Compound & Symmetry & System & Method & Result \\
\hline
trigonal BiGeSbO6 & P312, no. 149 & - & r²SCAN & electron Fröhlich coupling constant α 1.90; binding energy of the large electron polaron 110.5 meV; dimensionless Fröhlich parameter α (holes) 2.29; large-polaron binding energy Ep (holes) 134.3 meV; high-frequency dielectric constant ε∞ used in the polaron model 4.63; static dielectric constant ε0 in the Fröhlich polaron model 24.6 \\
LuSF & R-3m & - & r²SCAN & G 43 GPa; E-modulus 111 GPa \\
LiMgNb3O9 & P3c1 & - & r²SCAN & calculated density 4.65 g/cm³; cohesive energy 6.31 eV/atom \\
tetragonal ScCo2B2 & I4/mmm, no. 139 & - & r²SCAN & room-temperature resistivity 11.9 μΩ cm \\
orthorhombic BaCdTeS & Cmc21, no. 36 & - & vdW-DF-cx & atomic volume 30.4 Å3/atom \\
orthorhombic CsHBr2 & Pnma, no. 62 & - & r²SCAN+rVV10 & formation energy from the elements -1.20 eV/atom \\
orthorhombic RbCuO & Pnma, no. 62 & - & HSE06 & formation energy from the elements -0.97 eV/atom \\
monoclinic BiSbI2 & C2/m, no. 12 & - & r²SCAN+rVV10 & atomic volume 39.3 Å3/atom \\
tetragonal TaVTe & P4/nmm, no. 129 & spin-unpolarized & r²SCAN+rVV10 & calculated density 9.92 g/cm³; cohesive energy 5.41 eV/atom; density of states at the Fermi level 0.738 per eV per atom \\
orthorhombic tin(II) telluride & Pnma, no. 62 & - & vdW-DF-cx & magnetic moment 0.00 Bohr magnetons per atom \\
BaCaH4 & Pmc21 & - & r²SCAN & formation energy from the elements -0.62 eV/atom \\
YSb2O4I & P4/mmm & - & r²SCAN & formation energy from the elements -2.06 eV/atom \\